Computed values

Sc2In3GaN6 (P4mm) (-2.4% uniaxial strain along [001]) was studied in GGA-PBE, where its energy difference ΔE with respect to the unstrained lattice equals 4.651 meV per atom and its uniaxial stress σ (positive in tension) equals -5.184 GPa.